- Cu on Cu(100) at +2% strain, at 365 K and 0.02 ML/s: PBE barriers and bonds in kinetic Monte Carlo common logarithm of the number of islands per square centimeter 12.39, seed-layer fraction not covered at 1 monolayers 4.43 %
- homoepitaxial growth of Rh on Rh(100) at 620 K with a flux of 0.1 ML s⁻¹: PBE barriers and bonds in kinetic Monte Carlo common logarithm of the number of islands per square centimeter 12.25, seed-layer fraction not covered at 1 monolayers 9.41 %